amorphous gallium zinc oxide with an atomic Ga:Zn ratio of 1:5, Zn atom (bonded to 4 O; to 5 O without the defect; 2.27 Å from the defect) at an O vacancy holding one H (charge +1; as H on metal; the missing O was bonded to 1 Ga and 3 Zn; nearest metals Ga at 1.7 Å, Zn at 2.0 Å, Zn at 2.3 Å, Zn at 2.4 Å and Zn at 3.4 Å); r2SCAN meta-GGA (remark: such values missed their lab check; a learned potential made the glass); quadrupole coupling C_Q of ⁶⁷Zn: -29.2 MHz; field-gradient asymmetry η: 0.42